Crystal	Symmetry	System	Method	Remark	Magnetic moment [μB per atom]
ordered Sc2Hf0.5Ti0.5In3	No. 139	+2.25% (001) biaxial strain, out-of-plane dimension fixed	DFT-PBEsol	doubtful: two programs disagree under PBEsol	0.13